Calculated properties

compound & space group & case & functional & quadrupole coupling eQVzz/h of ⁶⁹Ga [MHz] & net spin on the atom (in its Voronoi cell) [electrons] \\
\hline
wurtzite gallium nitride & P6$_3$mc & Fe substitutional on Ga paired with a Sn substitutional on Ga, charge 0, spin 2, about Cs symmetry, nucleus: Ga with 4 N at 1.90 to 1.97 Å, 3.2 Å from the atom with the most spin, mean of 2 alike & PBEsol on HSE06 geometries & -10.8 & 0.011 \\